Computed values

Al4N3P (space group Pm, No. 6) | HSE06 | theoretical smallest direct gap: 1.431 eV